DFT results

InB4N5 [Imm2]
functional: PBEsol
computed lowest direct band-gap energy E_dir: 2.182 eV

Ca4Mg2As2BiSb [Cm], +1% strain along [001], no Poisson relaxation
functional: PBE0
computed lowest direct band-gap energy E_dir: 2.236 eV